With r2SCAN on HSE06 geometries, we obtain for a boron-for-silicon substitution neighboring a carbon-for-silicon substitution (B_Si–C_Si) in beta-Si3N4 in P6_3/m, No. 176 (charge +1, spin 1, about Cs symmetry, nucleus: B with 4 N at 1.55 to 1.61 Å, part of the defect, 1.61 Å from the atom with the most spin) (remark: in a test radical the isotropic part was over 25% off the all-electron value) an isotropic ¹¹B hyperfine coupling constant of -17.6 MHz and a dipolar hyperfine coupling T of ¹¹B (A∥ = a_iso + 2T) of 2.39 MHz.

Calculations on a boron-site vacancy (V_B) in cubic BN (charge -1, spin 1, about Cs symmetry, nucleus: B with 4 N at 1.52 to 1.59 Å, 1.52 Å from the atom with the most spin, mean of 4 alike) with PBEsol on HSE06 geometries (remark: not a gapped ground state in this method) yield an isotropic ¹¹B hyperfine coupling constant of -5.43 MHz, a dipolar hyperfine coupling T of ¹¹B (A∥ = a_iso + 2T) of 1.16 MHz, a C_Q(¹¹B) of 0.47 MHz and a spin density integrated over the atom's Voronoi cell of 0.001 electrons.

With PBEsol on HSE06 geometries, we obtain for a boron-for-silicon substitution neighboring an oxygen-site vacancy (B_Si–V_O) in sinoite (Si2N2O) (charge 0, spin 1/2, about C1 symmetry, nucleus: B with 3 N at 1.47 to 1.48 Å, part of the defect, 3.75 Å from the atom with the most spin) an isotropic ¹¹B hyperfine coupling constant of -0.35 MHz, a dipolar hyperfine coupling T of ¹¹B (A∥ = a_iso + 2T) of 0.72 MHz, a C_Q(¹¹B) of 3.01 MHz and a spin density integrated over the atom's Voronoi cell of 0.025 electrons.